Simulation summary

[r2SCAN] BaCo2Si (P63/mmc), -3.6% biaxial strain in the (0001) plane, other dimensions held: electronic DOS in a window of about ±0.2 eV centered on the Fermi energy = 0.428 states/eV per atom, near-E_F spin polarization = 14.49 %, largest single-site spin moment (m_max) = 1.610 μB